Task: estimate the DFT-PBEsol result for CaCdZn$_2$O$_4$ (space group Amm2, No. 38) (+1.5% biaxial strain in the (010) plane).
Answer: longest distance from Zn to its first shell of neighbours 2.025 Å and strain normal to the (010) plane -1.969 %

Q: What does DFT-PBE give for Zn$_4$Sn$_2$SiGeN$_8$ (space group P1, No. 1) (-1% biaxial strain in the (001) plane)?
A: The longest distance from Zn to its first shell of neighbours is 2.127 Å and the strain normal to the (001) plane is 0.758 %.

Q: What does PBE+D3(BJ) give for ZnNSe$_3$ (space group C2/m, No. 12) (at 1.5 GPa)?
A: The longest distance from Zn to its first shell of neighbours is 2.624 Å and the change in volume is -3.667 %.

Q: What does DFT-PBE give for CdZn$_3$O$_4$ (space group Cm, No. 8) (at 12 GPa)?
A: The longest distance from Zn to its first shell of neighbours is 1.993 Å and the change in volume is -8.450 %.

Q: What does DFT-PBEsol give for MgHg$_3$ZnTe$_5$ (space group Imm2, No. 44) (-0.75% biaxial strain in the (100) plane)?
A: The longest distance from Zn to its first shell of neighbours is 2.665 Å and the strain normal to the (100) plane is 0.686 %.

Task: estimate the DFT-PBE result for Cd5ZnSSe5 (space group Pm) (+2.4% uniaxial strain along [010]).
Answer: longest distance from Zn to its first shell of neighbours 2.528 Å and mean transverse strain -0.796 %

Task: estimate the DFT-PBEsol result for CdMnZnS$_3$ (space group Imm2, No. 44) (+1.5% biaxial strain in the (001) plane).
Answer: longest distance from Zn to its first shell of neighbours 2.348 Å and strain normal to the (001) plane -2.029 %

Q: What does DFT-PBE give for CdZn$_5$O$_6$ (space group Pmm2, No. 25) (+0.8% biaxial strain in the (001) plane)?
A: The longest distance from Zn to its first shell of neighbours is 2.024 Å and the strain normal to the (001) plane is -1.248 %.

Task: estimate the DFT-PBE result for PdNi$_2$ZnSb$_4$ (space group P2/m, No. 10) (+1.5% biaxial strain in the (100) plane).
Answer: longest distance from Zn to its first shell of neighbours 2.905 Å and strain normal to the (100) plane -1.163 %

Task: estimate the DFT-PBEsol result for MgHg$_3$Zn$_4$S$_8$ (space group Pm, No. 6) (+2.25% uniaxial strain along [100]).
Answer: longest distance from Zn to its first shell of neighbours 2.422 Å and mean transverse strain -0.746 %

Q: What does DFT (r2SCAN) give for Na$_2$Zn$_2$O$_3$ (space group P2$_1$/c, No. 14) (-3.6% biaxial strain in the (100) plane)?
A: The longest distance from Zn to its first shell of neighbours is 2.006 Å.

Task: estimate the DFT-PBEsol result for Mg$_2$ZnO$_3$ (space group Immm, No. 71) (+3% biaxial strain in the (001) plane).
Answer: longest distance from Zn to its first shell of neighbours 2.178 Å and strain normal to the (001) plane -1.560 %

Task: estimate the DFT-PBE result for MnNiZn$_2$Te$_4$ (space group Pmm2, No. 25) (-2% biaxial strain in the (001) plane) (remark: doubtful).
Answer: longest distance from Zn to its first shell of neighbours 2.668 Å and strain normal to the (001) plane 2.857 %

Task: estimate the DFT-PBEsol result for CdZnSnO$_4$ (space group Imma, No. 74) (-1.5% uniaxial strain along [100]).
Answer: longest distance from Zn to its first shell of neighbours 2.068 Å and mean transverse strain 0.446 %

Q: What does DFT-PBEsol give for CdZnGe4O10 (space group Amm2) (-1.6% biaxial strain in the (001) plane)?
A: The longest distance from Zn to its first shell of neighbours is 2.283 Å and the strain normal to the (001) plane is 2.026 %.

Q: What does DFT (r2SCAN) give for Pb$_3$Zn$_2$SeTe$_4$ (space group C2/m, No. 12) (+1.6% uniaxial strain along [100])?
A: The longest distance from Zn to its first shell of neighbours is 2.710 Å and the mean transverse strain is -0.374 %.

Task: estimate the DFT-PBEsol result for HgZn$_3$Se$_2$Te$_2$ (space group Pmm2, No. 25) (+1.5% uniaxial strain along [100]).
Answer: longest distance from Zn to its first shell of neighbours 2.617 Å and mean transverse strain -0.472 %

Q: What does r²SCAN+D3(BJ) give for Cd$_2$SnZnO$_4$ (space group Pm, No. 6) (-2.4% biaxial strain in the (001) plane)?
A: The longest distance from Zn to its first shell of neighbours is 2.002 Å and the strain normal to the (001) plane is 3.441 %.

Task: estimate the DFT-PBE result for Ba$_2$ZnS$_3$ (space group Pnma, No. 62) (-1.5% biaxial strain in the (001) plane).
Answer: longest distance from Zn to its first shell of neighbours 2.464 Å and strain normal to the (001) plane 1.147 %

Task: estimate the DFT-PBE result for ZnSn2GeO4 (space group Cm) (-2.4% biaxial strain in the (100) plane).
Answer: longest distance from Zn to its first shell of neighbours 2.054 Å and strain normal to the (100) plane 0.492 %

Task: estimate the DFT (r2SCAN) result for CdSb-type ZnSb (-1% uniaxial strain along [100]).
Answer: longest distance from Zn to its first shell of neighbours 2.840 Å and mean transverse strain 0.242 %

Q: What does DFT (r2SCAN) give for brannerite-type ZnV$_2$O$_6$ (space group C2/m, No. 12) (-2.4% biaxial strain in the (001) plane)?
A: The longest distance from Zn to its first shell of neighbours is 2.174 Å and the strain normal to the (001) plane is 4.363 %.

Task: estimate the DFT-PBE result for CdZn$_3$S$_2$Se$_2$ (space group Cmm2, No. 35).
Answer: longest distance from Zn to its first shell of neighbours 2.485 Å

Q: What does DFT-PBEsol give for Zn$_3$STe$_2$ (space group C222, No. 21) (-1.2% biaxial strain in the (001) plane)?
A: The longest distance from Zn to its first shell of neighbours is 2.605 Å and the strain normal to the (001) plane is 1.366 %.